Q: What does DFT-r2SCAN give for Y5CoPd4 [No. 123]?
A: The formation energy is -0.76 eV/atom.

Q: What does HISS give for LaY2O4 [No. 63] (-1.5% equibiaxial strain in (001))?
A: The energy relative to the unstrained cell is 6.157 meV/atom and the mean in-plane stress, positive in tension is -4.463 GPa.